Simulation summary

RPBE//r2SCAN+rVV10 predicts that the ligand transfer F* + TiCl4 → Cl* + TiFCl3, which hands Cl to a top Ga atom (originally bonded to 3 N and 3 F) on GaN(0001) with 75 % F coverage relative to top-layer Ga (1.40 nm² surface cell) (remark: not checked against measurements; the polar slab has an unscreened field) has a ΔE (separated reactants → separated products, most stable surface structure found) of -0.56 eV.
r²SCAN gives thorium diffusion along the CSL heterointerface of Ir(111) and Ta-terminated TaN(0001) in the WC structure (16:13 coincidence cell, rotation angle 13.9°, TaN strained by 2.7% and 2.7%) (remark: this method missed its lab check; an idealized interface) a segregation energy from the Ir lattice interior, most stable bulk site as reference (negative = stable segregation) of -0.67 eV.
r2SCAN+rVV10 gives a lone F atom on freestanding monolayer h-BN hosting a 21.8° tilt boundary of 5–7 rings with homonuclear B–B bonds (relaxed defect has inequivalent sides, one taken as the top) (remark: bonds of the sheet break open) a zero-point correction to the barrier to pass through the sheet from where it lands (from above) of 0.02 eV.
r2SCAN on r2SCAN+rVV10 geometries gives an F atom (bonded to S; one of 5 alike) of intact adsorbed SF6 on beta-Si3N4 (0001) (clean surface) (coverage 0.67 × 10¹⁴ cm⁻²) (remark: the surface is metastable, as it has a lower form; at best metastable, as a reacted form is lower; less sure, as electrons probably drifted into a level that the hole pulls down) an atoms-in-molecules (AIM) charge on F with the core vacancy present and its charge counted of 0.03 e and a Bader electrons gained by the adsorbate upon core-hole creation (overestimates the charge transfer) of 0.48.
HSE06 on r2SCAN geometries predicts that a Zn atom (neighbours O at 1.87, 1.94, 2.05 and 2.14 Å; nearest metal Ga at 2.91 Å; 2.15 Å from the defect) at an O vacancy with one H 3.1 Å away (charge 0; as H on metal; the missing O was bonded to 2 In and 2 Ga; the metals nearest to the vacant site are Zn at 2.2 Å, In at 2.2 Å, In at 2.3 Å, In at 2.5 Å and Ga at 3.6 Å) in amorphous In-Ga-Zn oxide (In:Ga:Zn = 3:2:1) (remark: not checked against measurements; a learned potential made the glass; it may ionize in a larger cell; the isotropic part lacks core polarization; this form is never the stable one in HSE06) has an A_iso(⁶⁷Zn) of 19.3 MHz, a principal ⁶⁷Zn hyperfine coupling constant of smallest magnitude of 15.9 MHz, a ⁶⁷Zn hyperfine principal value (intermediate in magnitude) of 19.5 MHz and a principal value of A(⁶⁷Zn) with the largest magnitude of 22.6 MHz.
r2SCAN on HSE06 geometries gives Ru on Si's site in 3C-SiC (F-43m) (3C polytype, charge +1, spin 1/2, about D2d symmetry, nucleus: Si with 4 C at 1.88 to 1.92 Å, 3.11 Å from the atom with the most spin, mean of 4 alike) (remark: the isotropic part lacks core polarization) an A_iso(²⁹Si) of -37.9 MHz and a b(²⁹Si) (A∥ = a + 2b) of -4.70 MHz.
RPBE//r2SCAN+rVV10 gives the reaction Ga-O-H* + Sn(NMe2)4 → Ga-O-Sn(NMe2)3* + HNMe2 (next cycle's ligand exchange; following O-H* + GaMe3 → O-GaMe2* + CH4 and then O-GaMe2* + H2O → O-GaMe(OH)* + CH4 and then O-GaMe(OH)* + H2O → O-Ga(OH)2* + CH4; the grafted Ga is bonded to one O and one OH of the surface) on α-cristobalite SiO2(101) with 4.9 single silanols per nm² (1.63 nm² cell) (remark: not checked against measurements; the starting surface has a lower form) a ΔE from infinitely separated reactants to infinitely separated products of -0.61 eV, an E(adsorbed products before desorption) − E(separated reactants) of -0.75 eV and a volatile by-product desorption energy of 0.14 eV.
HSE06 on r2SCAN geometries predicts that an O atom (bonded to 3 Ga; 3.63 Å from the defect) at interstitial H (charge +1; as a hydroxyl; nearest metals Ga at 2.5 Å, Ga at 2.6 Å, Ga at 3.1 Å, Ga at 3.4 Å and Ga at 3.5 Å) in a-Ga-Zn-O (cation ratio Ga:Zn = 5:1) (remark: such values missed their lab check; a learned potential made the glass) has a ¹⁷O quadrupolar coupling constant C_Q of 6.22 MHz.
one-shot HSE06 on r2SCAN+rVV10 orbitals and geometries gives a free-standing (-111) slab of monoclinic (P21/c) ZrO2 with 6 cation layers (2×1 cell with bare faces: 2 Y substituted for Zr, 1 V_O, 89 Å² cell, dopant layer = 2nd cation layer from the surface) (remark: not checked against measurements; includes a move of the O vacancy to the surface) a dissolution energy of bixbyite Y2O3 with displaced host cations forming monoclinic ZrO2 of 0.378 eV per Y.
harmonic transition-state theory on rev-vdW-DF2 gives the reaction Zr(C2H5)CpCl2* + H* → ZrCpCl2* + C2H6* on Al-terminated D023-ZrAl3(110) (remark: this method missed its lab check on barriers; a bond is so stretched that an adsorbate may be little more than its pieces; the barrier may be far too high, as the path may not begin at the reactant's lowest pose; the path may not begin at the reactant's pose) a 200 °C forward rate constant per site at unit coverages, log10(k/s⁻¹) of 5.2, a 300 °C forward rate constant per site at unit coverages, log10(k/s⁻¹) of 6.5 and a 400 °C forward rate constant per site at unit coverages, log10(k/s⁻¹) of 7.5.
transition-state theory on HSE06-D3(BJ)//r2SCAN+rVV10 predicts that the etch step Cl2(g) → Cl (on a further Si) + Cl (on a further Si), with the surface's Si-Si and Si-Si parted, and Si-H formed (the first reaction of Cl2 near the Si-Si back bond of (*Si)SiCl3; once the site has reacted with 2 HCl) on Si(111), with one H on each top Si atom (1.15 nm² cell) (remark: r2SCAN+rVV10 missed its lab check on barriers; another bond may react more easily; its electronic state is in doubt) has a log10 of the reaction rate per free site (s⁻¹) from the gas at 1 Torr and 25 °C of -10.1, a log10 of the reaction rate per free site (s⁻¹) from the gas at 1 Torr and 250 °C of -4.4, a log10 of the reaction rate per free site (s⁻¹) from the gas at 1 Torr and 600 °C of -1.1, a log10 of the surface reaction rate constant in s⁻¹ at 25 °C, from the adsorbed state of -5.1, a log10 of the surface reaction rate constant in s⁻¹ at 250 °C, from the adsorbed state of 2.4 and a log10 of the surface reaction rate constant in s⁻¹ at 600 °C, from the adsorbed state of 6.4.
optB88-vdW//rev-vdW-DF2 predicts that adsorbed Al(CH2CHCH2) on Al-terminated NiAl(100) (remark: the same calculation in rev-vdW-DF2 missed its lab check; some starts fell apart, so it may be short-lived) has a formation energy (reference species: Al(s), CH4(g), H2(g)) of 1.53 eV.
TASK on r2SCAN geometries gives bulk CdTe (F-43m) in which 6.25% of the tellurium sites are occupied by nitrogen (impurity density 9.0×10²⁰ cm⁻³) (neutral dopants in a periodic supercell, lattice constants fixed at the undoped r2SCAN+rVV10 values, without SOC) (remark: not checked against measurements) a computed host bandgap before doping of 1.994 eV.
harmonic transition-state theory on RPBE//rev-vdW-DF2 gives SiHCl3* → SiHCl2* + Cl* on Si-terminated PtSi(011) (b < a < c) with 15.8 Si nm⁻² preadsorbed (surface cell area 1.58 nm²) (remark: the search may have missed a lower arrangement of the layer; the saddle is mainly another motion than the bond's breaking) a base-10 logarithm of the reactive sticking coefficient at 300 °C of -13.0.
r²SCAN gives an O atom (bonded to 2 In and 2 Zn at 2.02 to 2.41 Å) in amorphous In-Zn oxide (In:Zn = 1:3) (defect-free, quenched sample 5) (remark: such values missed their lab check; a learned potential made the glass; the sign means little, as η is near 1) a ¹⁷O quadrupolar coupling constant C_Q of 2.84 MHz and a quadrupole asymmetry parameter η of 0.95.
rev-vdW-DF2 gives CoCl2 adsorbed on Si-terminated CoSi2(111) precovered with 16.1 Si per nm² (1.12 nm² cell) (remark: it may split as it lands) a nearest-neighbour Co_ads–Si_surf distance of 2.12 Å, a nearest-neighbour Cl_ads–Si_surf distance of 2.23 Å and an intramolecular Co–Cl bond length of the adsorbed species of 2.35 Å.
r2SCAN+rVV10 gives AlN with dual cation substitution by Mg (16.7%) and Si (16.7%) in the layered-hexagonal (h-BN-type) phase, layers held planar (Al32Mg8Si8N48 SQS supercell, one configuration, coherent with wurtzite (0001) at -1% biaxial strain) a mean atomic charge of Al from Bader analysis of 2.52 e, a mean atomic charge of Mg from Bader analysis of 1.70 e, a mean atomic charge of Si from Bader analysis of 3.18 e and a mean atomic charge of N from Bader analysis of -2.49 e.
LDA on r2SCAN+rVV10 geometries predicts that a shorted MFM stack of CoSi2(110)/o-Hf0.5Zr0.5O2(001) (Pca21)/CoSi2(110) (8 cation planes across the film, ordered alloy configuration, misfit taken up by straining the fluorite-type CoSi2, abrupt single-domain approximation, P measured from cubic fluorite) (remark: not checked against measurements) has an E_z in the film (+z along the out-of-plane polarization) of 2.4 MV/cm.
r2SCAN+rVV10 predicts that a rearranged form of fluorinated hexagonal La2O3(0001), with F, after replacing 1.7 O per nm² by 2 F each (1.20 nm² cell) (remark: from a provisional projection) has a mean ICOHP prior to modification of the retained back-bonds to F and O neighbours, for surface La later bound to 1 newly introduced F of -3.09 eV and an average ICOHP of intact back bonds to F and O after modification, for surface La bonded to 1 added F of -3.18 eV.
r2SCAN on HSE06 geometries gives a H–C defect pair (H_i–C_O) in cubic In2O3 (charge 0, spin 1/2, about C1 symmetry, nucleus: O with 4 In at 2.18 to 2.25 Å and 1 H at 2.19 Å, 2.83 Å from the atom with the most spin) (remark: this charge is never the stable one) an e²qQ/h for ¹⁷O of 1.32 MHz and a net unpaired spin inside the atomic Voronoi polyhedron of 0.039 electrons.
LC-ωPBE-D3(BJ)/SMD//B3LYP-D4 predicts that the acid hydrolysis of the Si–F bond in Si(SiH3)3–F (a cluster model of halogen-etched silicon) by H3O⁺ in aqueous solution (plus 4 explicit H2O, etchant conc. 1 M, proceeding associatively) (remark: this method missed its lab check; probably too high, as the hydronium must stay beside the bond) has a complexation free energy at 25 °C (reactant complex minus separated reactants) of 27.2 kJ mol⁻¹, a ΔG(INT) vs. separated reactants (adduct, 25 °C) of 66.1 kJ mol⁻¹ and a free energy of the product complex with respect to the isolated reactants at 25 °C of 40.3 kJ mol⁻¹.
r2SCAN ΔSCF on HSE06 geometries predicts that an O atom (bonded to 2 Si at 1.61 to 1.64 Å with an angle of 149°; 2.4 Å from the defect's centre; 0.4 Å into the amorphous SiO2 from the interface) at interstitial H (charge +1; 0.6 Å into the Si from the interface) in a stack of SiO2/Si(110) interface (remark: atoms' shifts narrowly missed their lab check; one small model of the interface) has a core-level shift (CLS) of O 1s from its mean binding energy inside the pristine (defect-free) amorphous SiO2 of -0.18 eV.
ωB97M-V/C-PCM//B3LYP-D4 gives H2O2-mediated cleavage of the Ta–N bond in aqueous solution (O–O bond preserved, oxidised tantalum nitride surface modelled as a TaO(OH)2-NHTaO(OH)2 cluster) (3 added explicit waters, c(etchant) = 1 mol/L, via initial addition of the new group to the metal) (remark: this method missed its lab check; the change with temperature is unreliable; the metal has fewer neighbors than in many solids, so may react far more easily than its film; the metal may hold too few waters; ωB97M-V's barriers on metals are below measured ones; forms with a further bridge, which can be much lower, were left out) a log10(k_Eyring/s⁻¹) per bond at 80 °C with 1 mol/L etchant of 6.1.
B3LYP-D4/C-PCM gives the aqueous cleavage of the Si-N bond of Si(CH3)2(NH2)-NHSiH3 (a cluster model of SiCN) by H2F3⁻ (3 further explicit waters, etchant at 1 mol/L, associative path) (remark: this method missed its lab check; probably overstates the barrier, as another protonated group would leave first; ωB97M-V's Si-N barriers are far below those from measured etch rates) a Gibbs energy change at 25 °C on going from the structure at the foot of the ωB97M-V barrier to the one at its top of 49.0 kJ mol⁻¹.
r²SCAN gives an O atom (bonded to 1 In and 2 Ga at 1.84 to 2.10 Å) (the higher in coupling of 2 such) in amorphous In-Ga-Zn oxide (In:Ga:Zn = 2:3:1) (defect-free, quenched sample 4) (remark: such values missed their lab check; a learned potential made the glass) a ¹⁷O quadrupolar coupling constant C_Q of 4.60 MHz and a quadrupole asymmetry parameter η of 0.38.
ωB97M(2) with measured sublimation enthalpies predicts that the reaction MoCp(CO)2(NO)(g) + 21/4 O2(g) → Mo(s) + 4 CO2(g) + 3 CO(g) + 1/2 N2(g) + 5/2 H2O(g) (remark: the same calculation in ωB97M-V missed its lab check) has a reaction enthalpy at 298 K of -23.00 eV.
r2SCAN+rVV10 predicts that diamond(100)-(2×1), with one H on each dimer atom, after adsorbing 3.0 HCl per nm² (1.01 nm² cell) (remark: a rebuilt layer, which a real surface needn't reach; this method missed its lab check on level shifts) has a ΔE_vac vs. the unmodified surface (referenced to the potential deep in the slab) of 0.73 eV.
LAK on r2SCAN geometries gives a Ga atom (bonded to 4 O; 3.32 Å from the defect) at an O vacancy holding one H (charge +1; as H on metal; the missing O was bonded to 2 In and 2 Ga; nearest metals In at 1.9 Å, Ga at 2.0 Å, In at 2.1 Å, Ga at 2.9 Å and Ga at 3.6 Å) in amorphous In-Ga oxide (In:Ga = 2:1) (remark: such values missed their lab check; a learned potential made the glass; includes a lasting rearrangement of the glass) a ⁷¹Ga C_Q of 19.6 MHz.
r²SCAN gives an O atom (bonded to 1 In, 1 Ga and 2 Zn; 3.09 Å from the defect) at an O vacancy (charge 0; the missing O was bonded to 3 In and 1 Zn; nearest metals In at 1.8 Å, Zn at 2.1 Å, In at 2.3 Å, In at 2.3 Å and Ga at 3.3 Å) in In-Ga-Zn oxide (amorphous, 2:1:1 metal atomic ratio) (remark: such values missed their lab check; a learned potential made the glass) a ¹⁷O quadrupolar coupling constant C_Q of 3.99 MHz and a quadrupole asymmetry parameter η of 0.33.
detailed balance with unit sticking on r2SCAN+rVV10//rev-vdW-DF2 gives Al(CH3)2F on the Al/Ru-terminated (110) surface of RuAl (remark: the same calculation in rev-vdW-DF2 missed its lab check on binding energies; some starts fell apart, so it may be short-lived; the slab's lower magnetic state isn't used) a desorption rate constant at 200 °C, log10(k/s⁻¹) of -3.5, a desorption rate constant at 300 °C, log10(k/s⁻¹) of 0.2 and a desorption rate constant at 400 °C, log10(k/s⁻¹) of 2.7.
HSE06 on r2SCAN geometries predicts that heavily doped Ge (Fd-3m) with Mn substituting for 1.56% of the host atoms (6.8×10²⁰ cm⁻³) (periodic neutral impurities, r2SCAN lattice of the undoped host, spin-orbit coupling neglected, conduction band minimum taken at the L point) (remark: not checked against measurements; unreliable, as the coarse k-mesh may polarize the carriers falsely; its carriers are neither clearly free nor bound) has a total spin moment per impurity of 3 μB, a local spin moment m_Mn of 4.05 μB and a moment carried by the atoms neighbouring manganese of -0.48 μB.
harmonic transition-state theory on RPBE//rev-vdW-DF2 predicts that the reaction SiCl2F* → SiClF* + Cl* on Si-terminated Mo5Si3(110) has a log10 of the forward rate constant in s⁻¹ at 200 °C of 11.3, a log10 of the forward rate constant in s⁻¹ at 300 °C of 11.6, a log10 of the forward rate constant in s⁻¹ at 400 °C of 11.8 and a log10 of the reverse rate coefficient in s⁻¹ per surface site at 300 °C, for unit coverages of the reacting species of 5.1.